First-principles data

The reaction O-H* + Ru(EtCp)2 → O-Ru(EtCp)* + EtCpH (Ru(EtCp)2 = bis(ethylcyclopentadienyl)ruthenium) at a full inhibitor layer of acetic acid (bound by AcOH + OH* → C2H3O2* + H2O; 3.4 per nm²) on amorphous SiO2 with 4.1 OH per nm² (1.45 nm² cell, gas at 10 Pa) was studied in transition-state theory on r2SCAN+rVV10 (remark: not checked against measurements; one patch of a glass that a learned potential made; the slab has a lower form; with estimated vibrations), where its log10 of the site-normalized net reaction rate in s⁻¹ at 150 °C, with competing channels neglected equals -28.4, its log10 of the site-normalized net reaction rate in s⁻¹ at 250 °C, with competing channels neglected equals -23.6 and its log10 of the site-normalized net reaction rate in s⁻¹ at 350 °C, with competing channels neglected equals -20.3. Within transition-state theory on rev-vdW-DF2//r2SCAN+rVV10, the reaction O-H* + Ru(EtCp)(NC4H4) → O-Ru(EtCp)* + pyrrole (Ru(EtCp)(NC4H4) = (ethylcyclopentadienyl)(pyrrolyl)ruthenium) on (0001) surface of β-Si3N4 with 6.0 OH and 6.0 NH groups per square nanometre (1.50 nm² cell, gas at 10 Pa) (remark: this method missed its lab check on sticking probabilities; the slab has a lower form) is found to have a log10 of the site-normalized net reaction rate in s⁻¹ at 150 °C, with competing channels neglected of -6.8, a log10 of the site-normalized net reaction rate in s⁻¹ at 250 °C, with competing channels neglected of -4.8, a log10 of the site-normalized net reaction rate in s⁻¹ at 350 °C, with competing channels neglected of -3.5 and a log10 of the site-normalized net reaction rate in s⁻¹ at 450 °C, with competing channels neglected of -2.9.